| crystal | system | method | remark | binding energy (positive if bound) relative to 2 separate atoms of interstitial H 6.5 Å into the orthorhombic Hf0.5Zr0.5O2 (Fermi level at mid-gap of orthorhombic Hf0.5Zr0.5O2) [eV] |
|---|---|---|---|---|
| missing oxygen atom with 2 added hydrogen atoms near the interface of o-Hf0.5Zr0.5O2(100) on a-Al2O3 | 0.0 Å into the a-Al2O3 from interface 1 | r2SCAN | one site in one model; a lower structure may be missing; binding against interstitial H probably comes from the glass's unlike sites, not an attraction; not checked against measurements | 0.93 |